| Compound | Symmetry | Case | Functional | Remark | ΔE_sub [eV] |
|---|---|---|---|---|---|
| Al2N8Sn3Zn3 | P-4 | Sc incorporated on the Al sublattice (Sc_Al) (site 2 of 2), substituted fraction x = 1/4 | MACE-MPA-0 (machine-learned potential) | - | -0.28 |
| SrCu2SnSb2 | P-3m1 | P substituting for Sb, 1 in 8 | r2SCAN+SOC | - | -0.24 |
| Pt3AuSb8 | R-3 | Si substituting for Sb (next to 1 Au, 2 Pt and 1 Sb), 1 in 16 | r2SCAN+SOC | doubtful: it includes the strain energy of another functional's geometry | 0.24 |
| IrAl6Si2 | P31m | Ag substituting for Ir, 1 in 6 | DFT-PBEsol | - | 2.88 |
| AsCo6MgP3 | P-6m2 | Fe incorporated on the Co sublattice (Fe_Co) (4-fold site), substituted fraction x = 1/18 | DFT-r2SCAN | doubtful: the cells may be in different spin or electronic states, so their differences needn't come from the stated change | 0.14 |
| potassium μ-oxo-bis(pentachlororuthenate(IV)) | I4/mmm | Te incorporated on the Cl sublattice (Te_Cl) (1-fold site), substituted fraction x = 1/20 | MACE-MPA-0 (machine-learned potential) | - | 2.18 |
| Zr4TiC5 | C2/m | Hf substituting for Zr (site 1 of 2), 1 in 12 | MS-B86bl | doubtful: it includes the strain energy of another functional's geometry | -0.14 |
| CMoV | Pca21 | P incorporated on the C sublattice (P_C), substituted fraction x = 1/8 | DFT-HSE06 | doubtful: it includes the strain energy of another functional's geometry | 1.51 |
| BrO4Tl | Pnma | Cd incorporated on the Tl sublattice (Cd_Tl), substituted fraction x = 1/4 | DFT (LDA) | doubtful: it includes the strain energy of another functional's geometry | 0.32 |
| HPbSeBr | C2/m | I substituting for Br, 1 in 6 | rVV10 | - | 0.31 |
| MgAl2O4 | Cmcm | Te substituting for Al, 1 in 12 | MS2 | doubtful: it includes the strain energy of another functional's geometry | 9.82 |
| stannite-type copper zinc germanium selenide | - | Sb incorporated on the Se sublattice (Sb_Se), substituted fraction x = 1/16 | N12 | doubtful: it includes the strain energy of another functional's geometry | 1.35 |
| Al5As6In2Sb | Cm | Sn incorporated on the Al sublattice (Sn_Al) (site 1 of 5), substituted fraction x = 1/10 | DFT-PBEsol | - | 1.35 |
| Al2NiW | Fm-3m | Cu incorporated on the Ni sublattice (Cu_Ni), substituted fraction x = 1/8 | PET-OMat-S (machine-learned potential) | - | 0.64 |
| HgMg2Se3 | Cc | Tl incorporated on the Hg sublattice (Tl_Hg), substituted fraction x = 1/6 | DFT-r2SCAN | - | 0.45 |
| La3Pt8Y | Cm | Ni incorporated on the Pt sublattice (Ni_Pt) (site 1 of 4), substituted fraction x = 1/24 | PET-OMat-S (machine-learned potential) | - | 0.85 |
| D024 Pt3Ti | P63/mmc | Cu incorporated on the Ti sublattice (Cu_Ti) (site 2 of 2), substituted fraction x = 1/8 | DFT-r2SCAN | - | 2.79 |
| As2Sn2Te5 | P-3m1 | Bi incorporated on the Te sublattice (Bi_Te) (next to 3 As), substituted fraction x = 1/20 | r2SCAN+rVV10 | doubtful | -0.18 |
| AgMgO6Se2 | C2/m | Bi incorporated on the Se sublattice (Bi_Se), substituted fraction x = 1/6 | DFT-r2SCAN | - | 0.97 |
| N3Zr4 | P-1 | O incorporated on the N sublattice (O_N) (site 1 of 2), substituted fraction x = 1/12 | SevenNet-l3i5 (machine-learned potential) | - | -1.38 |
| hexagonal GaO3Y | P63cm | C incorporated on the Ga sublattice (C_Ga), substituted fraction x = 1/6 | SCAN+rVV10 | doubtful: it includes the strain energy of another functional's geometry | 5.85 |
| Sr2PbO4-type cadmium stannate | - | Si incorporated on the Cd sublattice (Si_Cd), substituted fraction x = 1/8 | DFT-PBEsol | - | -0.31 |
| InPS2Se2 | P1 | Si substituting for In, 1 in 6 | r2SCAN+D3(BJ) | - | 1.83 |
| scandium oxybromide | - | Zr incorporated on the Sc sublattice (Zr_Sc) in a sheet, substituted fraction x = 1/8 | DFT-r2SCAN | - | 2.21 |